Simulation summary

Q: What does LDA give for YVCu2Si4 (P4mm)?
A: The density of states N(E) averaged over approximately EF ± 0.2 eV is 0.386 states/eV per atom.